Calculated properties

Compound, Space group, Theory, N(E) within ~0.4 eV of EF [states/eV per atom]
Pt2Sn3, "P63/mmc, hexagonal", HISS, 0.247